4H-SiC (space group P63mc), interstitial Mo, 4H polytype, charge +3, spin 3/2, about C3v symmetry, nucleus: Si with 4 C at 1.76 to 2.06 Å and 1 Mo at 2.27 Å, 2.27 Å from the atom with the most spin, mean of 3 alike by r2SCAN on HSE06 geometries (remark: the ground state is unsure) -> N↑ − N↓ in the atom's Voronoi cell 0.055 electrons